Simulation summary

Formula	System	Functional	Remark	Mean tilt of the tails from the surface normal [degrees]
bare monoclinic WO3(001)	ordered monolayer of the thiol C11H24S (R-SH → RS* + H*, R = undecyl, H* on a surface anion), 3.69 molecules per nm², 2 per cell	rev-vdW-DF2	this kind of calculation missed its lab check; such tilts were far too large; protons moved, so the layer isn't quite the equation's product	49